vacancy-compensated Gd-doped ZrO2 in the antipolar Pbca structure, 6.25% Gd on cation sites, 1.56% V_O on O sites, lattice-matched to the polar phase's (001) plane under +3% biaxial strain, own minimum-energy orientation, cation disorder from a single Zr30Gd2O63 SQS
functional: r2SCAN meta-GGA
remark: not checked against measurements
ΔE relative to the polar Pca2_1 film: -14.9 meV per formula unit

tetragonal P42/nmc HfO2 with Ba substituting 3.12% of the cation sites and charge-compensating vacancies on 1.56% of the O sites, lattice-matched to the polar phase's (111) plane under -1% biaxial strain, own minimum-energy orientation, cation disorder from a single Hf31BaO63 SQS
functional: HSE06 on r2SCAN+rVV10 geometries
remark: the same calculation in r2SCAN+rVV10 missed its lab check; the tetragonal cell is distorted, and is tetragonal only on average
ΔE relative to the polar Pca2_1 film: 43.9 meV per formula unit

vacancy-compensated Ca-doped Hf0.5Zr0.5O2 in the antipolar Pbca structure, 3.12% Ca on cation sites, 1.56% V_O on O sites, lattice-matched to the polar phase's (001) plane under +2% biaxial strain, own minimum-energy orientation, cation disorder from a single Zr16Hf15CaO63 SQS
functional: r2SCAN+rVV10
remark: not checked against measurements
ΔE relative to the polar Pca2_1 film: -27.0 meV per formula unit

Ce-doped monoclinic ZrO2 (P21/c) with 6.25% of cation sites substituted, lattice-matched to the polar phase's (001) plane under +1% biaxial strain, own minimum-energy orientation, cation disorder from a single Zr30Ce2O64 SQS
functional: r2SCAN meta-GGA
remark: not checked against measurements
ΔE relative to the polar Pca2_1 film: -32.7 meV per formula unit

HfO2 in the antipolar orthorhombic phase, space group Pbca (No. 61), epitaxial constraint: polar phase (001), biaxial strain -2%, orientation chosen by lowest energy for this phase
functional: DFT (PBEsol)
remark: not checked against measurements
ΔE relative to the polar Pca2_1 film: -46.1 meV per formula unit

Gd-doped polar orthorhombic Hf0.5Zr0.5O2 (Pca2₁) with Gd on 6.25% of cation sites and charge-compensating vacancies on 1.56% of O sites, lattice-matched to the polar phase's (111) plane under +1% biaxial strain, own minimum-energy orientation, cation disorder from a single Hf15Zr15Gd2O63 SQS
functional: DFT-LDA
remark: not checked against measurements
ΔE relative to the polar Pca2_1 film: 0.0 meV per formula unit

tetragonal P42/nmc ZrO2 with Y substituting 6.25% of the cation sites and charge-compensating vacancies on 1.56% of the O sites, lattice-matched to the polar phase's (001) plane under +1% biaxial strain, own minimum-energy orientation, cation disorder from a single Zr30Y2O63 SQS
functional: HSE06 on r2SCAN+rVV10 geometries
remark: the same calculation in r2SCAN+rVV10 missed its lab check
ΔE relative to the polar Pca2_1 film: 21.7 meV per formula unit

tetragonal (P42/nmc) ZrO2 with Ge on 6.25% of the cation sites, clamped to the polar phase's (111) plane at -1% biaxial strain, in its own lowest orientation, one quasi-random Zr30Ge2O64 cell
functional: DFT (PBEsol)
remark: the same calculation in r2SCAN+rVV10 missed its lab check
ΔE relative to the polar Pca2_1 film: -20.5 meV per formula unit